{"compound": "B2 IrAl", "space_group": "Pm-3m", "method": "PBE", "remark": "without LO-TO splitting", "top optical phonon [cm⁻¹]": 278}